Simulation summary

According to DFT (r2SCAN), Na26InNb7O32 in P1 has a rigidity modulus of 36 GPa and a Young's modulus of 92 GPa.